DFT results

orthorhombic GeAsSe [Pnna], Ru in an interstitial position (Ru(i)); HSE (remark: a lower state may be missing; less sure for a partly filled d or f shell; a charge may not be stable; the guest may have taken a host atom's site; this method missed its lab check); ε(-/2-) − Ev: 2.02 eV; Ec − ε(-/2-): 0.29 eV; ε(2-/3-) − Ev: 2.28 eV; Ec − ε(2-/3-): 0.03 eV
2H-WSe2 [P63/mmc], interstitial Si; G0W0 from r2SCAN + r2SCAN+rVV10 relaxation energies (remark: a lower state may be missing; a charge may not be stable; not converged with the cell's size; not checked against measurements); ε(0/-) − Ev: 0.85 eV; ε(-/2-) − Ev: 0.97 eV
tetragonal BaTiO3, In replacing Ba (In(Ba)); G0W0 from r2SCAN + r2SCAN relaxation energies (remark: the perfect host is probably unstable at 0 K; the host's gap is unsure; not converged with the cell's size; not checked against measurements); ε(+/0) − Ev: 2.44 eV; ε(0/-) − Ev: 2.46 eV
interstitial O in amorphous Ga-Zn oxide (Ga:Zn = 5:1), at a site where it rests at charge 0 as a peroxide ion, with O bonded to Ga at 1.94 Å, Ga at 2.27 Å, and O bonded to Ga at 1.92 Å, Zn at 2.25 Å, Ga at 2.32 Å; r²SCAN (remark: a learned potential made the glass; not checked against measurements, and a related check on crystals missed; one site in one model); ε(0/2-) − Ev: 0.57 eV
corundum (Al2O3), Fe replacing Al (Fe(Al)), net spin moment: 4 μB for charge -1, 3 μB for charge -2; HSE; ε(-/2-) − Ev: 7.53 eV; Ec − ε(-/2-): 0.58 eV
alpha-Si3N4 [P31c], H on N's site, on the 2a site with 3 Si neighbours at a mean 1.73 Å; r2SCAN with HSE06 band edges (remark: a charge may not be stable; the host's gap may be too narrow); ε(0/-) − Ev: 4.26 eV; Ec − ε(0/-): 1.87 eV; ε(-/2-) − Ev: 4.33 eV; Ec − ε(-/2-): 1.80 eV
interstitially incorporated In in amorphous Ta2O5, averaged over the lowest-energy site in each cell; PBEsol on r2SCAN geometries (remark: not checked against measurements; a learned potential made the glass); ε(3+/+) − Ev: 2.00 eV
Sn_Se point defect in unsupported puckered 2D SnSe; rev-vdW-DF2 (remark: one charge is never the lowest in HSE06 (negative U); such values missed their lab check); ε(+/0) − Ev: 0.13 eV; Ec − ε(+/0): 0.88 eV; (+1/0) transition level referenced to vacuum: -4.40 eV
wurtzite AlN [P63mc], Mg on Al's site next to a vacancy of N, in its lowest form at each charge; r²SCAN (remark: not checked against measurements); ε(+/0) − Ev: 0.93 eV; d(ET − EV)/dp, +1/0 level: -26 meV/GPa; d(EC − ET)/dp, +1/0 level: 68 meV/GPa
monoclinic HfO2 [P21/c], S on O's site, on the O site with 3 Hf neighbours at a mean 2.08 Å, net spin 1 μB at charge +5 and 0 μB at charge +4; HSE (remark: it has rearranged away from the named sites; one charge is never the lowest (negative U); the same atoms are lower as another defect; an unsure charge correction; the host itself traps this carrier about as well); ε(5+/4+) − Ev: 0.32 eV; Ec − ε(5+/4+): 5.40 eV
CaF2 [Fm-3m], vanadium (V, which isn't a vacancy) on Ca's site; r2SCAN with HSE06 band edges (remark: less sure for a partly filled d or f shell; the host's gap may be too narrow; this method missed its lab check); ε(2+/+) − Ev: 2.23 eV; Ec − ε(2+/+): 7.22 eV; ε(+/0) − Ev: 5.63 eV; Ec − ε(+/0): 3.81 eV; ε(0/-) − Ev: 8.64 eV; Ec − ε(0/-): 0.81 eV
extra aluminum atom in a low-density model of amorphous SiO2, averaged over the lowest-energy site in each cell; DD-PBE0 on r2SCAN geometries (remark: not checked against measurements; the glass is a bond-switching model); ε(+/0) − Ev: 6.98 eV